Simulation summary

crystal, symmetry, system, method, result
CaMg5Al2, C2/m, -, BEEF-vdW, density of states within about 0.4 eV of the Fermi level 0.374 states/eV per atom
MgLaPt4Al2, R-3m, "(11-20) surface, d_slab = 4.3 Å", r2SCAN, work function 4.13 eV
Ti2V2Ir, I4/mmm, "(110) surface, d_slab = 8.6 Å", r2SCAN, work function 4.55 eV
A15 trivanadium silicide, Pm-3n, "Ni substitutional on vanadium (Ni(V)), 1 out of 24", PBEsol, density of states within about 0.4 eV of the Fermi level 1.060 states/eV per atom